{"formula": "Pb2SnS2Te", "sg": "#164", "xc": "MACE-MPA-0 (machine-learned potential)", "energy of formation [eV per atom]": -0.44}